First-principles data

According to PBE0-D3(BJ)//ωB97X-D3(BJ), the vapor-phase conversion of TiBr4 to Ti((CH3)3CNH)Br3 by protonolysis with (CH3)3CNH2 (byproduct HBr) (remark: the same calculation in ωB97M-V missed its lab check on transition metals' reaction enthalpies) has an enthalpy of reaction at 298 K of 35.9 kJ/mol.
At the PBE0-D3(BJ)//ωB97X-D3(BJ) level, the gas-phase ligand exchange Ir(acac)(CO)2 + AlCl3 → IrCl(CO)2 + Al(acac)Cl2 (acac: acetylacetonate) (remark: not checked against measurements) shows an enthalpy of reaction at 298 K of -53.8 kJ/mol.
At the ωB97M-V//PBE0-D3(BJ) level, the gas-phase reaction Nb(NtBu)(OiPr)3 → Nb(NtBu)H(OiPr)2 + Me2CO (remark: not checked against measurements) shows a reaction enthalpy at 298 K of 193.1 kJ/mol, a reaction free energy at 298 K and 1 bar of 131 kJ/mol, a reaction free energy at 500 K and 1 bar of 88 kJ/mol and a reaction free energy at 700 K and 1 bar of 45 kJ/mol.
At the CCSD(T)//PBE0-D3(BJ) level, the gas-phase reaction SiH3(NSi2H6) + NH3 → SiH2(NH2)(NSi2H6) + H2 (NSi2H6: disilylamido) shows a reaction enthalpy at 298 K of -54.8 kJ/mol.
According to ωB97M(2)//PBE0-D3(BJ), the gas-phase reaction Mo(NtBu)2(StBu)2 + SiH4 → Mo(NtBu)2H(StBu) + SiH3(StBu) (remark: not checked against measurements) has a reaction enthalpy at 298 K of 71.2 kJ/mol.
According to optB88-vdW//PBE0-D3(BJ), the gas-phase reaction AlH2(acac) → AlH(CH3C(O)CHC(CH2)O) + H2 (acac: acetylacetonate) (remark: the same calculation in ωB97M-V missed its lab check) has a reaction enthalpy at 298 K of 106.0 kJ/mol.
At the optB88-vdW//PBE0-D3(BJ) level, the gas-phase reaction CH3NCNCH3 → CH3NC + CH3N (remark: not checked against measurements) shows a reaction enthalpy at 298 K of 347.1 kJ/mol.
At the r2SCAN-D4//PBE0-D3(BJ) level, the gas-phase reaction SiBr(CH3)3 → C2H6 + SiBrCH3 (remark: not checked against measurements) shows a reaction enthalpy at 298 K of 259.3 kJ/mol.